Calculated properties

compound & case & theory & remark & result \\
\hline
gas-phase protolysis MoO2(acac)2 + (CH3)3CNH2 → MoO2((CH3)3CNH)(acac) + Hacac & Hacac: acetylacetone (enol), acac: acetylacetonate & transition-state theory with Eckart tunneling on r2SCAN-D4//ωB97X-D3(BJ) & the same calculation in ωB97M-V missed its lab check on rates & log10 rate constant (cm3 molecule-1 s-1, 100 °C, high-P limit) -18.7; log10 rate constant (cm3 molecule-1 s-1, 200 °C, high-P limit) -18.2; log10 rate constant (cm3 molecule-1 s-1, 300 °C, high-P limit) -17.9; log10 rate constant (cm3 molecule-1 s-1, 400 °C, high-P limit) -17.6 \\
gas-phase abstraction W((CH3)3CN)2(N(CH3)2)2 + H → W(CH3C(CH2)(CH3)N)((CH3)3CN)(N(CH3)2)2 + H2 & - & transition-state theory with Eckart tunneling on r2SCAN-D4//ωB97X-D3(BJ) & not checked against measurements & log10 rate constant (cm3 molecule-1 s-1, 100 °C, high-P limit) -11.6; log10 rate constant (cm3 molecule-1 s-1, 200 °C, high-P limit) -11.3; log10 rate constant (cm3 molecule-1 s-1, 300 °C, high-P limit) -11.0; log10 rate constant (cm3 molecule-1 s-1, 400 °C, high-P limit) -10.8 \\
gas-phase reaction RhF$_{5}$I + HI → RhF$_{4}$I$_{2}$ + HF & - & transition-state theory with Eckart tunneling on PBE0-D3(BJ)//ωB97X-D3(BJ) & the same calculation in ωB97M-V missed its lab check on rates; in ωB97M-V at 300 °C it's limited by collisions, so only an upper bound; spin-contaminated; a ground state's spin is unsure; needs a change of spin, so may be far slower; a far lower saddle may exist; overstated, as the saddle lies below the reactants; a path in another spin may be far faster & lg(k/cm³ molecule⁻¹ s⁻¹) for reaction on the quartet spin surface at 100 °C and p → ∞ -9.6; lg(k/cm³ molecule⁻¹ s⁻¹) for reaction on the quartet spin surface at 200 °C and p → ∞ -9.6; lg(k/cm³ molecule⁻¹ s⁻¹) for reaction on the quartet spin surface at 300 °C and p → ∞ -9.5; lg(k/cm³ molecule⁻¹ s⁻¹) for reaction on the quartet spin surface at 400 °C and p → ∞ -9.5 \\
the gas-phase protolysis MnCp2 + HCl → MnCpCl + CpH & - & transition-state theory with Eckart tunneling on PW6B95-D3(BJ)//ωB97X-D3(BJ) & the same calculation in ωB97M-V missed its lab check on rates; a ground state's spin is unsure; a lower saddle may exist & log10 rate constant (cm3 molecule-1 s-1, 100 °C, high-P limit) -14.5; log10 rate constant (cm3 molecule-1 s-1, 200 °C, high-P limit) -14.2; log10 rate constant (cm3 molecule-1 s-1, 300 °C, high-P limit) -13.9; log10 rate constant (cm3 molecule-1 s-1, 400 °C, high-P limit) -13.7 \\
gas-phase reaction Al(CH$_{3}$)(OH)Cl + H$_{2}$O → Al(OH)$_{2}$Cl + CH$_{4}$ & - & transition-state theory with Eckart tunneling on CCSD(T)//ωB97X-D3(BJ) & the same calculation in ωB97M-V missed its lab check on rates & log10 rate constant (cm3 molecule-1 s-1, 100 °C, high-P limit) -13.9; log10 rate constant (cm3 molecule-1 s-1, 200 °C, high-P limit) -13.8; log10 rate constant (cm3 molecule-1 s-1, 300 °C, high-P limit) -13.7; log10 rate constant (cm3 molecule-1 s-1, 400 °C, high-P limit) -13.6 \\
gas-phase silylation Cu(dmap)2 + SiH2Cl2 → Cu(SiHCl2)(dmap) + Hdmap & Hdmap: 1-dimethylamino-2-propanol, dmap: 1-dimethylamino-2-propoxide & transition-state theory with Eckart tunneling on r2SCAN-D4//ωB97X-D3(BJ) & not checked against measurements & log10 rate constant (cm3 molecule-1 s-1, 100 °C, high-P limit) -23.8; log10 rate constant (cm3 molecule-1 s-1, 200 °C, high-P limit) -22.1; log10 rate constant (cm3 molecule-1 s-1, 300 °C, high-P limit) -21.0; log10 rate constant (cm3 molecule-1 s-1, 400 °C, high-P limit) -20.3 \\
the gas-phase protolysis MoF5I + HI → MoF4I2 + HF & - & transition-state theory with Eckart tunneling on PW6B95-D3(BJ)//ωB97X-D3(BJ) & the same calculation in ωB97M-V missed its lab check on rates & log10 rate constant (cm3 molecule-1 s-1, 100 °C, high-P limit) -24.5; log10 rate constant (cm3 molecule-1 s-1, 200 °C, high-P limit) -22.2; log10 rate constant (cm3 molecule-1 s-1, 300 °C, high-P limit) -20.6; log10 rate constant (cm3 molecule-1 s-1, 400 °C, high-P limit) -19.5 \\
gas-phase oxidative addition Ru(Me-amd)2(CO) + CH3CH2I → Ru(Me-amd)2(C2H5)I(CO) & Me-amd: N,N'-dimethylacetamidinate & transition-state theory with Eckart tunneling on PBE0-D3(BJ)//ωB97X-D3(BJ) & the same calculation in ωB97M-V missed its lab check on rates; may be far slower at low pressure; backside and radical paths weren't searched & log10 rate constant (cm3 molecule-1 s-1, 100 °C, high-P limit) -24.5; log10 rate constant (cm3 molecule-1 s-1, 200 °C, high-P limit) -22.7; log10 rate constant (cm3 molecule-1 s-1, 300 °C, high-P limit) -21.5; log10 rate constant (cm3 molecule-1 s-1, 400 °C, high-P limit) -20.6 \\
protonolysis channel of the gas-phase TaI$_{5}$ + CH$_{3}$CH(CH$_{3}$)OH reaction leading to Ta(CH$_{3}$CH(CH$_{3}$)O)I4 + HI & - & transition-state theory with Eckart tunneling on ωB97M-V//ωB97X-D3(BJ) & this method missed its lab check on rates; overstated, as the saddle lies below the reactants & log10 rate constant (cm3 molecule-1 s-1, 100 °C, high-P limit) -13.4; log10 rate constant (cm3 molecule-1 s-1, 200 °C, high-P limit) -13.9; log10 rate constant (cm3 molecule-1 s-1, 300 °C, high-P limit) -14.1; log10 rate constant (cm3 molecule-1 s-1, 400 °C, high-P limit) -14.3 \\
the gas-phase protolysis WBr5 + (CH3)3CNH2 → W((CH3)3CNH)Br4 + HBr & - & transition-state theory with Eckart tunneling on r2SCAN-D4//ωB97X-D3(BJ) & the same calculation in ωB97M-V missed its lab check on rates; strong spin-orbit coupling is left out & log10 rate constant (cm3 molecule-1 s-1, 100 °C, high-P limit) -18.6; log10 rate constant (cm3 molecule-1 s-1, 200 °C, high-P limit) -18.0; log10 rate constant (cm3 molecule-1 s-1, 300 °C, high-P limit) -17.6; log10 rate constant (cm3 molecule-1 s-1, 400 °C, high-P limit) -17.3 \\
the gas-phase protolysis SiH(OCH3)3 + H2 → SiH2(OCH3)2 + CH3OH & - & transition-state theory with Eckart tunneling on r2SCAN-D4//ωB97X-D3(BJ) & the same calculation in ωB97M-V missed its lab check on rates & log10 rate constant (cm3 molecule-1 s-1, 100 °C, high-P limit) -41.8; log10 rate constant (cm3 molecule-1 s-1, 200 °C, high-P limit) -35.6; log10 rate constant (cm3 molecule-1 s-1, 300 °C, high-P limit) -31.6; log10 rate constant (cm3 molecule-1 s-1, 400 °C, high-P limit) -28.7 \\
the gas-phase protolysis SiCl4 + CH3CH2OH → SiCl3OCH2CH3 + HCl & - & transition-state theory with Eckart tunneling on CCSD(T)//ωB97X-D3(BJ) & the same calculation in ωB97M-V missed its lab check on rates; part of the path wasn't followed, so the barrier may be higher & log10 rate constant (cm3 molecule-1 s-1, 100 °C, high-P limit) -24.2; log10 rate constant (cm3 molecule-1 s-1, 200 °C, high-P limit) -22.2; log10 rate constant (cm3 molecule-1 s-1, 300 °C, high-P limit) -20.8; log10 rate constant (cm3 molecule-1 s-1, 400 °C, high-P limit) -19.9 \\
gas-phase reaction NbF$_{4}$I + HI → NbF$_{3}$I$_{2}$ + HF & - & transition-state theory with Eckart tunneling on PBE0-D3(BJ)//ωB97X-D3(BJ) & the same calculation in ωB97M-V missed its lab check on rates & log10 rate constant (cm3 molecule-1 s-1, 100 °C, high-P limit) -18.6; log10 rate constant (cm3 molecule-1 s-1, 200 °C, high-P limit) -17.6; log10 rate constant (cm3 molecule-1 s-1, 300 °C, high-P limit) -16.9; log10 rate constant (cm3 molecule-1 s-1, 400 °C, high-P limit) -16.3 \\
gas-phase reaction B(CH$_{3}$)$_{2}$(OCH$_{3}$) + CH$_{3}$OH → B(CH$_{3}$)(OCH$_{3}$)$_{2}$ + CH$_{4}$ & - & transition-state theory with Eckart tunneling on PW6B95-D3(BJ)//ωB97X-D3(BJ) & the same calculation in ωB97M-V missed its lab check on rates & log10 rate constant (cm3 molecule-1 s-1, 100 °C, high-P limit) -31.3; log10 rate constant (cm3 molecule-1 s-1, 200 °C, high-P limit) -28.0; log10 rate constant (cm3 molecule-1 s-1, 300 °C, high-P limit) -25.7; log10 rate constant (cm3 molecule-1 s-1, 400 °C, high-P limit) -24.0 \\
bimolecular gas-phase addition step SiH$_{2}$Cl$_{2}$ + MoOCl$_{3}$ → Mo(SiH$_{2}$ClO)Cl$_{4}$ & - & transition-state theory with Eckart tunneling on CCSD(T)//ωB97X-D3(BJ) & not checked against measurements; may be far slower at low pressure; its basis overbinds saddles with such heavy atoms, so the barrier is probably too low & log10 rate constant (cm3 molecule-1 s-1, 100 °C, high-P limit) -25.3; log10 rate constant (cm3 molecule-1 s-1, 200 °C, high-P limit) -23.3; log10 rate constant (cm3 molecule-1 s-1, 300 °C, high-P limit) -21.9; log10 rate constant (cm3 molecule-1 s-1, 400 °C, high-P limit) -21.0 \\
gas-phase protolysis MoO2(acac)2 + HI → MoO2(acac)I + Hacac & Hacac: acetylacetone (enol), acac: acetylacetonate & transition-state theory with Eckart tunneling on PW6B95-D3(BJ)//ωB97X-D3(BJ) & the same calculation in ωB97M-V missed its lab check on rates & log10 rate constant (cm3 molecule-1 s-1, 100 °C, high-P limit) -21.4; log10 rate constant (cm3 molecule-1 s-1, 200 °C, high-P limit) -19.9; log10 rate constant (cm3 molecule-1 s-1, 300 °C, high-P limit) -18.9; log10 rate constant (cm3 molecule-1 s-1, 400 °C, high-P limit) -18.2 \\
the gas-phase protolysis Ti(N(CH3)2)4 + (CH3)2NNH2 → Ti(CH3N(CH3)NH)(N(CH3)2)3 + HN(CH3)2 & - & transition-state theory with Eckart tunneling on PW6B95-D3(BJ)//ωB97X-D3(BJ) & the same calculation in ωB97M-V missed its lab check on rates & log10 rate constant (cm3 molecule-1 s-1, 100 °C, high-P limit) -22.2; log10 rate constant (cm3 molecule-1 s-1, 200 °C, high-P limit) -21.1; log10 rate constant (cm3 molecule-1 s-1, 300 °C, high-P limit) -20.3; log10 rate constant (cm3 molecule-1 s-1, 400 °C, high-P limit) -19.7 \\
formation of Nb(CH$_{2}$)(CH$_{3}$)$_{2}$Cl$_{2}$ and OH from Nb(CH$_{3}$)$_{3}$Cl$_{2}$ and a free O atom via gas-phase abstraction & - & transition-state theory with Eckart tunneling on PBE0-D3(BJ)//ωB97X-D3(BJ) & not checked against measurements; the pair may be trapped as a complex & log10 rate constant (cm3 molecule-1 s-1, 100 °C, high-P limit) -11.4; log10 rate constant (cm3 molecule-1 s-1, 200 °C, high-P limit) -11.3; log10 rate constant (cm3 molecule-1 s-1, 300 °C, high-P limit) -11.2; log10 rate constant (cm3 molecule-1 s-1, 400 °C, high-P limit) -11.1 \\
gas-phase reaction WOF$_{2}$I$_{2}$ + HI → WOFI$_{3}$ + HF & - & transition-state theory with Eckart tunneling on PW6B95-D3(BJ)//ωB97X-D3(BJ) & the same calculation in ωB97M-V missed its lab check on rates & log10 rate constant (cm3 molecule-1 s-1, 100 °C, high-P limit) -22.3; log10 rate constant (cm3 molecule-1 s-1, 200 °C, high-P limit) -20.4; log10 rate constant (cm3 molecule-1 s-1, 300 °C, high-P limit) -19.2; log10 rate constant (cm3 molecule-1 s-1, 400 °C, high-P limit) -18.3 \\
gas-phase reaction CoCp(CO)2 + SiCl(OSiH3)3 → CoCl(CO)2 + Si(OSiH3)3(cyclo[CHCHCHCHCH]) & second reactant: a molecular model of a chloride; surface modeled: silica & transition-state theory with Eckart tunneling on PW6B95-D3(BJ)//ωB97X-D3(BJ) & not checked against measurements; needs a change of spin, so may be far slower; another path, which needs no crossing of spins, may set the rate & log₁₀ k$_{∞}$ at 100 °C (triplet PES, k$_{∞}$ in cm³ molec⁻¹ s⁻¹) -33.9; log₁₀ k$_{∞}$ at 200 °C (triplet PES, k$_{∞}$ in cm³ molec⁻¹ s⁻¹) -30.1; log₁₀ k$_{∞}$ at 300 °C (triplet PES, k$_{∞}$ in cm³ molec⁻¹ s⁻¹) -27.6; log₁₀ k$_{∞}$ at 400 °C (triplet PES, k$_{∞}$ in cm³ molec⁻¹ s⁻¹) -25.8 \\
gas-phase silylation WH2Cp2 + SiHCl3 → WH(SiCl3)Cp2 + H2 & - & transition-state theory with Eckart tunneling on PW6B95-D3(BJ)//ωB97X-D3(BJ) & not checked against measurements & log10 rate constant (cm3 molecule-1 s-1, 100 °C, high-P limit) -34.7; log10 rate constant (cm3 molecule-1 s-1, 200 °C, high-P limit) -30.4; log10 rate constant (cm3 molecule-1 s-1, 300 °C, high-P limit) -27.5; log10 rate constant (cm3 molecule-1 s-1, 400 °C, high-P limit) -25.5 \\
gas-phase reaction Hf(NH$_{2}$)Cl$_{3}$ + NH$_{3}$ → Hf(NH$_{2}$)$_{2}$Cl$_{2}$ + HCl & - & transition-state theory with Eckart tunneling on r2SCAN-D4//ωB97X-D3(BJ) & the same calculation in ωB97M-V missed its lab check on rates & log10 rate constant (cm3 molecule-1 s-1, 100 °C, high-P limit) -25.3; log10 rate constant (cm3 molecule-1 s-1, 200 °C, high-P limit) -22.8; log10 rate constant (cm3 molecule-1 s-1, 300 °C, high-P limit) -21.1; log10 rate constant (cm3 molecule-1 s-1, 400 °C, high-P limit) -19.8 \\
bimolecular gas-phase exchange SiH$_{2}$(CH$_{3}$)$_{2}$ + AlH$_{3}$ → SiH$_{3}$CH$_{3}$ + AlH$_{2}$(CH$_{3}$) & - & transition-state theory with Eckart tunneling on r2SCAN-D4//ωB97X-D3(BJ) & not checked against measurements & log10 rate constant (cm3 molecule-1 s-1, 100 °C, high-P limit) -23.4; log10 rate constant (cm3 molecule-1 s-1, 200 °C, high-P limit) -21.3; log10 rate constant (cm3 molecule-1 s-1, 300 °C, high-P limit) -19.9; log10 rate constant (cm3 molecule-1 s-1, 400 °C, high-P limit) -18.9 \\
gas-phase ligand exchange MoO2(acac)2 + AlCl3 → MoO2(acac)Cl + Al(acac)Cl2 & acac: acetylacetonate & transition-state theory with Eckart tunneling on PBE0-D3(BJ)//ωB97X-D3(BJ) & not checked against measurements; in ωB97M-V at 300 °C it's limited by collisions, so only an upper bound; part of the path wasn't followed, so the barrier may be higher; overstated, as the saddle lies below the reactants & log10 rate constant (cm3 molecule-1 s-1, 100 °C, high-P limit) -9.6; log10 rate constant (cm3 molecule-1 s-1, 200 °C, high-P limit) -9.6; log10 rate constant (cm3 molecule-1 s-1, 300 °C, high-P limit) -9.6; log10 rate constant (cm3 molecule-1 s-1, 400 °C, high-P limit) -9.6 \\